Simulation summary

* three-step thermal ALD of Ti5Si3 with Ti(CH3)Cl3, Si2Cl6 and H2 pulses, in that order, on Ti5Si3(0001) with mixed Si–Ti termination, doses: 10 Pa for 2 s then 100 Pa for 10 s then 100 Pa for 10 s, with 5 s purges: a mean-field microkinetic model on RPBE//rev-vdW-DF2 (worse than guessing on published processes) (remark: this model missed its lab check; growth from the precursor alone may be false; the model has no sink for the precursor's carbon, so any that stays limits growth; some by-products' volatility is assumed; saturation is unsure, as dense layers rebuild the surface; no growth of Ti5Si3, with solid TiC favoured; that may be false, as this functional puts deposition too far uphill; the precursor alone deposits more if its residues can form a compound) net areal density of Si atoms added per cycle at 300 °C 0.00 atoms/nm², net areal density of Ti atoms added per cycle at 300 °C 0.00 atoms/nm²
* thermal ALD of TiSi2 on Si-terminated C49-TiSi2(021) (axes a < c < b) from Ti(CH3)2Cp2, then Si3H8, doses: 10 Pa for 2 s then 100 Pa for 10 s, with 5 s purges: a mean-field microkinetic model on r²SCAN+rVV10//rev-vdW-DF2 (worse than guessing on published processes) (remark: this model missed its lab check; the model has no sink for the precursor's carbon, so any that stays limits growth; no growth of TiSi2, with solid SiC favoured; that may be false, as this functional puts deposition too far uphill) net areal density of Si atoms added per cycle at 100 °C 0.00 atoms/nm², net areal density of Ti atoms added per cycle at 100 °C 0.00 atoms/nm², net areal density of Si atoms added per cycle at 200 °C 0.00 atoms/nm², net areal density of Ti atoms added per cycle at 200 °C 0.00 atoms/nm², net areal density of Si atoms added per cycle at 300 °C 0.00 atoms/nm², net areal density of Ti atoms added per cycle at 300 °C 0.00 atoms/nm²